Task: estimate the MACE-MPA-0 (machine-learned potential) result for Co1 Cu1 Ir4 Ru2 (C222).
Answer: formation energy from the elements 0.09 eV per atom

Q: What does rSCAN give for Sc3VRu4 (R-3m) (remark: doubtful: it includes the strain energy of another functional's geometry)?
A: The formation energy from the elements is -0.56 eV per atom.

Q: What does r2SCAN give for monoclinic Cr5Te8?
A: The formation energy from the elements is -0.45 eV per atom.

Q: What does LDA give for Al1 Ga4 In1 Sb6 (Pmm2) (remark: doubtful: it includes the strain energy of another functional's geometry)?
A: The formation energy from the elements is -0.12 eV per atom.